At the PBEsol level, Cr3Ru3P2 (space group Pm) (-1% equibiaxial strain in (010)) shows a volume of 12.3 Å³/atom.

At the SevenNet-l3i5 (machine-learned potential) level, Cd2Hg3Se2Te3 (space group Cm) shows an energy of formation of -0.32 eV/atom.

At the HSE06 level, CrNiSe2 (space group P-3m1) (2.5 GPa) shows a computed band gap of 0.00 eV.

At the r2SCAN+D3(BJ) level, TaSnPt2S8 (space group P2/m) shows a density of 6.435 g/cm³, a mean distance to the nearest neighbour of 2.428 Å, a lattice constant a of 5.582 Å, a lattice constant b of 7.220 Å, a lattice constant c of 6.060 Å and a β of the conventional cell of 90.48 °.